| Compound | System | Theory | Remark | Result |
|---|---|---|---|---|
| clean AlN(000-1)-2×2 with Al adatoms | reaction GaCl3(g) → GaCl2* + Cl* (dissociative adsorption; GaCl2 goes to the N rest atom and Cl to the Al adatom) at an adatom and the nearest rest atom (bare Al and bare N), 1.00 nm² cell | r²SCAN+rVV10 | this method missed its lab check on barriers; other bonds change too | reverse activation energy 0.19 eV |
| otherwise hydrogen-terminated Si(001) 2x1 surface | reaction BH3(g) → BH2* + H* (dissociative adsorption) at the two atoms of one dimer (bare Si and bare Si), 2.36 nm² cell | HSE06-D3(BJ)//r²SCAN+rVV10 | r2SCAN+rVV10 missed its lab check on barriers; a higher saddle may lie on the way; the saddle covers only a later part of the step; the saddle covers only part of the step | reverse activation energy 0.04 eV |
| Ge dangling bond back-bonded to three Ge atoms near the HfO2/Ge(001) interface | 0.6 Å into the Ge from interface 1, the upper (001) face of Ge against HfO2, total charge 0, reaction: Ge• + HCl → Ge-Cl + H | r²SCAN+rVV10 | one path at one site in one model; the released atom ends up bonded, not free; an end point may not be fully relaxed; more than one step, with one saddle converged; not checked against measurements | reverse activation energy 0.45 eV |
| clean GaP (110) | reaction Zn (adatom) + Ga (top layer) → Zn (top layer) + Ga (adatom) (an adatom's exchange into the top layer), 1.25 nm² cell | RPBE//r²SCAN+rVV10 | not checked against measurements | reverse activation energy 1.35 eV |
| O vacancy near the o-Hf0.5Zr0.5O2(100)/a-Al2O3 interface | 0.1 Å into the orthorhombic Hf0.5Zr0.5O2 from interface 2, total charge +1, reaction: H in the O vacancy → the vacancy + H on a nearby anion | DFT-r2SCAN | one path at one site in one model; the products have a lower arrangement; not checked against measurements | reverse activation energy 0.39 eV |
| uncovered GaSb (110) crystal face | etch step *SbH2 + *SbH → *Sb + SbH3(g) (SbH3 forming from SbH2 and a neighbouring SbH; once the site has reacted with 3 HBr), 1.58 nm² cell | rev-vdW-DF2//r²SCAN+rVV10 | not checked against measurements; other bonds change too; the initial surface may have a lower form; the path doesn't form the gaseous product | energy barrier for the back reaction from the adsorbed product complex 0.31 eV |
| clean GaN (11-20) | reaction Mg(C5H5)2(g) → MgC5H5* + C5H5* (dissociative adsorption; MgC5H5 goes to the Ga atom and C5H5 to the N atom) at two top atoms that face each other across a trough (bare Ga and bare N), 1.14 nm² cell | r²SCAN+rVV10 | this method missed its lab check on barriers; a higher saddle may lie on the way; a lower path may exist; crowded by its periodic images; one fragment hasn't reached its own site; the saddle covers only a later part of the step; the saddle covers only part of the step | reverse activation energy 1.59 eV |
| O vacancy near an interface of the HfO2/SiO2/Si(110) stack | 0.4 Å into the amorphous SiO2 from interface 3, the second interface of SiO2 with HfO2, total charge 0, reaction: Si-Si + H2 → Si-H + H-Si | HISS | one path at one site in one model; not checked against measurements | reverse activation energy 2.80 eV |
| 3C-SiC(001)-2×1 with H on all other surface sites | reaction AlCl3(g) → AlCl2* + Cl* (dissociative adsorption) at the two atoms of one dimer (bare Si and bare Si), 1.52 nm² cell | rev-vdW-DF2//r²SCAN+rVV10 | r2SCAN+rVV10 missed its lab check on barriers; a higher saddle may lie on the way; the saddle covers only a later part of the step; the saddle covers only part of the step | reverse activation energy 0.10 eV |
| SiO2(101) surface (α-cristobalite) bearing 4.9 OH/nm² as single silanols | reaction O-H* + V(NEtMe)4 → O-V(NEtMe)3* + HNEtMe (first ligand exchange), 1.63 nm² cell | ωB97M-V//r²SCAN+rVV10 | r2SCAN+rVV10 missed its lab check on barriers; a barrierless path may exist; a higher saddle may lie on the way; other bonds change too; the saddle covers only a later part of the step; the saddle covers only part of the step | reverse barrier height with respect to the products in their adsorbed state 0.80 eV |
| otherwise hydrogen-terminated Si(001) 2x1 surface | reaction GeCl4(g) → GeCl3* + Cl* (dissociative adsorption) at neighbouring atoms of two dimers in one row (bare Ge and bare Ge), 2.36 nm² cell | RPBE//r²SCAN+rVV10 | r2SCAN+rVV10 missed its lab check on barriers; a lower path may exist | Ea,rev (largest minimum-to-saddle rise) 2.36 eV |
| regular Si-O bond near the interface of SiO2 on relaxed Si0.25Ge0.75(001) | 0.4 Å into the Si0.25Ge0.75 from interface 1, total charge 0, reaction: Si-O + H2 → Si-H + H-O | DFT-r2SCAN | one path at one site in one model; the products have a lower arrangement; not checked against measurements | reverse activation energy 0.85 eV; total-energy change from initial to final state 1.36 eV |
| trivalent Si center back-bonded to two N atoms and one O atom near the Si(001)/Si2N2O interface | 3.4 Å into the amorphous Si2N2O from interface 2, total charge 0, reaction: Si• + HF → Si-F + H | HISS | one path at one site in one model; the released atom ends up bonded, not free; an end point may not be fully relaxed; more than one step, with one saddle converged; not checked against measurements | reverse activation energy 2.56 eV |
| near-interface Ge dangling-bond defect backed by one Ge and two Si at SiO2 on relaxed Si0.5Ge0.5(001) | 0.5 Å into the Si0.5Ge0.5 from interface 2, total charge 0, reaction: Ge-H + HF → Ge-F + H2 | DFT-HSE06 | one path at one site in one model; the products have a lower arrangement; not checked against measurements | reverse activation energy 1.07 eV; total-energy change from initial to final state 0.48 eV |
| Ge(110) surface with each topmost Ge atom bonded to one F atom | etch step (*Ge)GeF3 + *Ge-F → *Ge + *Ge + GeF4(g) (GeF4 leaving, with a neighbour's F; once the site has reacted with 2 F2), 1.36 nm² cell | HSE06-D3(BJ)//r²SCAN+rVV10 with a ωB97M-V cluster correction | r2SCAN+rVV10 missed its lab check on barriers; may include the relief of strain in an etched pit; other bonds change too | energy barrier for the back reaction from the adsorbed product complex 0.25 eV |
| bare wurtzite ZnO(10-10) | reaction Sn(NMe2)4 → Sn(NMe2)3* + NMe2* (dissociative adsorption), 1.34 nm² cell | HSE06-D3(BJ)//r²SCAN+rVV10 | r2SCAN+rVV10 missed its lab check on barriers; a lower path may exist; charge probably enters the slab's conduction band, so it's sensitive to the k-mesh and method; crowded by its periodic images; the saddle may be that of another motion | reverse activation energy 1.06 eV |
| bare amorphous Al2O3 | ligand transfer O* + TiF4 → O-TiF3* + F*, which hands F to a top Al atom (originally bonded to 3 O), 1.11 nm² cell | HSE06-D3(BJ)//r²SCAN+rVV10 | not checked against measurements; a higher saddle may lie on the way; includes a rearrangement of the surface; one patch of a glass that a learned potential made | reverse activation energy 0.62 eV |
| V_N defect in the interface region of SiO2 on GaN(1-100) | 6.2 Å into the GaN from interface 1, total charge +1, reaction: the N vacancy + H2 → 2 H on its cations | DFT-HSE06 | one path at one site in one model; not checked against measurements | reverse activation energy 1.93 eV |
| O vacancy near the SiO2/Si(001) interface (model 3) | 2.0 Å into the amorphous SiO2 from interface 1, total charge +1, reaction: among the atoms of Si-H-Si, a step that breaks Si-H and forms Si-Si and O-H | DFT-r2SCAN | one path at one site in one model; a more direct path may be much lower; the products have a lower arrangement; not checked against measurements | reverse activation energy 1.66 eV |
| β-Si3N4(0001) with 6.0 F and 6.0 NH per nm² | etch step (*N)2(*NH)SiF + Cl(g) → (*N)2SiClF + *NH• (Cl• breaking the Si-N back bond (to *NH), from the Si side), 1.50 nm² cell | RPBE//r²SCAN+rVV10 | r2SCAN+rVV10 missed its lab check on barriers; a higher saddle may lie on the way; a lower path may exist; any barrier to the etchant's arrival is left out; other bonds change too; semilocal DFT tends to lower or remove radicals' barriers; the saddle covers only a later part of the step; the saddle covers only part of the step; the saddle may be that of another motion | reverse activation energy 0.27 eV |
| unmodified (-111) face of monoclinic-phase HfO2 | etch step *HfCl + HCl(g) → *HfCl-Cl + H (on 1 O), where Cl is shared with Hf (HCl splitting its H-Cl bond; once the site has reacted with 1 HCl), 1.31 nm² cell | rev-vdW-DF2//r²SCAN+rVV10 | not checked against measurements; a higher saddle may lie on the way; a lower path may exist; other bonds change too; the product isn't quite the equation's; the saddle covers only a later part of the step; the saddle covers only part of the step | reverse activation energy 0.28 eV |
| near-interface Si dangling bond with two Si and one Ge back-bonds in the HfO2/SiO2/Si-strained Si0.5Ge0.5(001) stack | 0.5 Å into the Si0.5Ge0.5 from interface 1, the upper (001) face of Si0.5Ge0.5 against SiO2, total charge +1, reaction: Si-H → bare Si + H in a nearby bond | DFT-HSE06 | one path at one site in one model; the products have a lower arrangement; a carrier stays in the bands, so the reacting atoms have another charge; this method missed its lab check | reverse activation energy 0.64 eV; total-energy change from initial to final state 1.90 eV |
| monolayer MoS2, with one top S in 16 missing | reaction TiCl4 → TiCl3* + Cl* (dissociative adsorption), 1.40 nm² cell | HSE06-D3(BJ)//r²SCAN+rVV10 | r2SCAN+rVV10 missed its lab check on barriers; a spin crossing wasn't calculated; its electronic state is in doubt; the saddle may be that of another motion | reverse activation energy 0.47 eV |
| hydroxylated MgO(111) with a bridging OH surface density of 13.1 per nm² | reaction OH* + MeSO3H → O3SMe* + H2O (surface group's replacement), 0.91 nm² cell | ωB97M-V//r²SCAN+rVV10 | not checked against measurements; a higher saddle may lie on the way; a lower path may exist; the saddle covers only a later part of the step; the saddle covers only part of the step; the saddle may be that of another motion | Ea,rev (largest minimum-to-saddle rise) 1.14 eV |
| regular O site near the Si4O5N2/Si(001) interface | 0.2 Å into the Si from interface 1, total charge +1, reaction: H in a bond of the channel → H on the interface's O | HISS | one path at one site in one model; an end point may not be fully relaxed; more than one step, with one saddle converged; not checked against measurements | reverse activation energy 1.28 eV |
| Si_2O≡Si dangling bond near the Si(001)/Al2O3 interface | 0.6 Å into the Si from interface 2, the lower (001) face of Si against Al2O3, total charge 0, reaction: Si• + NH3 → Si-NH2 + H | DFT-HSE06 | one path at one site in one model; the bonds that change differ from those named; the released atom ends up bonded, not free; not checked against measurements | reverse activation energy 1.03 eV |
| O vacancy near the o-HfO2(100)/a-SiO2 interface | 5.0 Å into the amorphous SiO2 from interface 1, total charge 0, reaction: Si-Si + a free H atom → Si• + H-Si, or a bridge of H | RPBE | one path at one site in one model; an end point may not be fully relaxed; may include a change elsewhere in the stack; not checked against measurements | reverse activation energy 1.41 eV |
| In2O3 (bixbyite), (111) surface, no adsorbates | ligand transfer O* + NbF5 → O-NbF4* + F*, which hands F to a top In atom (originally bonded to 5 O), 1.78 nm² cell | rev-vdW-DF2//r²SCAN+rVV10 | not checked against measurements; a higher saddle may lie on the way; includes a rearrangement of the surface | reverse activation energy 0.58 eV |
| Ge dangling bond backed by two O and one Ge near the GeO2/Ge(001) interface (model 2) | 1.1 Å into the amorphous GeO2 from interface 1, total charge 0, reaction: Ge-H + H2O → Ge-OH + H2 | HISS | one path at one site in one model; an end point may not be fully relaxed; more than one step, with one saddle converged; the path dips below its end; not checked against measurements | reverse activation energy 1.12 eV |
| Y2O3 (bixbyite), (111) surface, no adsorbates | ligand transfer O* + COF2 → O-COF* + F*, which hands F to a top Y atom (originally bonded to 5 O), 1.94 nm² cell | ωB97M-V//r²SCAN+rVV10 | not checked against measurements; a higher saddle may lie on the way; the saddle covers only a later part of the step; the saddle covers only part of the step | reverse activation energy 1.50 eV |
| O vacancy near the interface of SiO2 on Si0.75Ge0.25(001) strained to Si | 5.7 Å into the amorphous SiO2 from interface 1, total charge 0, reaction: Si-Si + NH3 → Si-NH2 + H-Si | DFT-HSE06 | one path at one site in one model; an end point may not be fully relaxed; may include a change elsewhere in the stack; not checked against measurements | reverse activation energy 2.21 eV |
| beta-Ga2O3(010) bearing 5.8 terminal OH/nm² and 5.8 bridging OH/nm² | etch step *Ga + *OH + HF(g) + HF(g) → *Ga-F + HF(g) + H2O(g) (HF turning OH into H2O, with a second HF as the proton's relay), 1.37 nm² cell | RPBE//r²SCAN+rVV10 | not checked against measurements; a higher saddle may lie on the way; the saddle covers only a later part of the step; the saddle covers only part of the step | energy barrier for the back reaction from the adsorbed product complex 0.33 eV |